Formula & Symmetry & System & Method & Remark & Result \\
\hline
BaGeO3 & P212121 & interstitial Ba, in the growth that favours it most & r2SCAN with HSE06 band edges & further charges may be stable & formation energy (charge +2, Fermi level at VBM) -3.67 eV \\
CoO$_6$Sr$_2$Ta & Fm$\bar{3}$m & point defect Ta$_\text{Sr}$, in the growth that favours it most & r2SCAN with HSE06 band edges & further charges may be stable & formation energy (charge +2, Fermi level at VBM) 0.77 eV \\
FeOCl-type titanium nitride bromide & - & substitutional S on the N site, Δμ from equilibrium with the host's decomposition products & r2SCAN+rVV10 with HSE06 band edges & further charges may be stable & formation energy (charge +1, Fermi level at VBM) -0.45 eV \\
Zn$_{2}$TaN$_{3}$ & Cmc2$_{1}$ & N self-interstitial, Δμ from equilibrium with the host's decomposition products & r2SCAN with HSE06 band edges & - & formation energy (charge +3, Fermi level at VBM) 1.23 eV \\